DFT results

| Compound | Symmetry | Case | Method | Remark | Result |
|---|---|---|---|---|---|
| Sn4HgSeTe4 | I4mm | +1.5% shear strain between [110] and [001] | HSE06 | - | DOS within ~0.2 eV of E_F 0.221 states/eV per atom |
| SrCa2TeN4 | Pmn21 | - | vdW-DF-cx | - | enthalpy of formation -0.6 eV atom⁻¹ |
| SnReS4 | P2/m | using the SnReSe4 cell parameters | optB88-vdW | - | magnetization M 0.1 μB per atom |
| Hg3PdGa2Al3 | P-62m | using the Mg3PdGa2Al3 cell parameters | PET-MAD-S 1.6 (machine-learned potential) | - | elastic stiffness constant C11 120.7 GPa; elastic stiffness constant C12 109.8 GPa; elastic stiffness constant C13 85.21 GPa; elastic stiffness constant C33 106.1 GPa; elastic stiffness constant C44 -7.48 GPa |
| TaMoCo | P3m1 | - | MACE-MPA-0 (machine-learned potential) | - | lowest zone-centre optic mode frequency (negative when imaginary) 36.29 cm^-1 |
| Ta3NbMo2 | I4/mmm | (001)-plane biaxial strain: +1% | SG4 | - | DOS within ~0.4 eV of E_F 0.987 states/eV per atom; strain-induced change in total energy 3.132 meV per atom; avg. in-plane stress (+ = tension) 3.137 GPa |
| Ca2NCl | R-3m | +4.5% shear strain between [1-100] and [11-20] | TPSS | - | computed E_g^dir 2.320 eV |
| GaIn5As3Sb3 | Pmm2 | - | r²SCAN | - | volume per atom 31 Å³ per atom |
| Co4Cu3 | I4/mmm | - | EAM (force field) | - | volume per atom 11 Å³ per atom |
| Fe6PtPdNi2 | P4mm | (001)-plane biaxial strain: -4.5% | HISS | - | maximum site-projected spin moment 3.302 Bohr magnetons |
| La3CoAlS7 | P63 | spin-restricted | HSE06 | doubtful: it includes the strain energy of another functional's geometry | ΔE vs. the FM-initialized calculation 1596 meV per Co atom |
| Cu2I4BrCl | Pm | - | PBEsol+D3 | - | enthalpy of formation -0.5 eV atom⁻¹ |
| MnCoPd2Ni8 | P-1 | (001)-plane biaxial strain: +2.4% | PBEsol | - | volume per atom 12 Å³ per atom |
| W2RuCo5 | Amm2 | - | r²SCAN | - | computed band-gap energy 0.0 eV |
| Li2SiTeO6 | R3 | - | HSE06 | - | bulk elastic modulus 94 GPa |
| Lu2ZnPtO6 | C2/m | - | HSE06 | - | volume per atom 12 Å³ per atom |